Computed values

crystal	system	method	r(Sc–O_lig) [Å]	bond length from Sc to the ligand's OH [Å]	shortest Sc–Ow bond distance [Å]	longest Sc–water bond distance [Å]
dication [Sc(HO₂)(H₂O)₅]²⁺ in water	distorted pentagonal bipyramidal, singlet, ligand bound by 1 O and 1 OH, protonated at coordinated O; ligand, in any protonation state: peroxide	B3LYP-D4/C-PCM with no outer waters	1.994	2.188	2.169	2.238